DFT results

W$_{2}$Mo$_{2}$S$_{7}$Se (space group No. 156), (0001)-plane biaxial strain: +1.5% by r2SCAN+D3(BJ) (remark: without LO-TO splitting) → highest Γ-point phonon frequency 464 cm^-1
TiMoCN (space group No. 119) by PET-MAD-S 1.6 (machine-learned potential) (remark: without LO-TO splitting) → highest Γ-point phonon frequency 587 cm^-1
InAl4N5 (space group R-3m) by PET-MAD-S 1.6+D3(BJ) (machine-learned potential) (remark: without LO-TO splitting) → highest Γ-point phonon frequency 796 cm^-1
Ga3AlP2Sb2 (space group P3m1) by MACE-MPA-0 (machine-learned potential) (remark: without LO-TO splitting) → highest Γ-point phonon frequency 403 cm^-1